Simulation summary

Formula & Space group & Theory & Calculated Eg^dir [eV] \\
\hline
CaSrPBr & P4/mmm & HSE06 hybrid DFT & 0.554 \\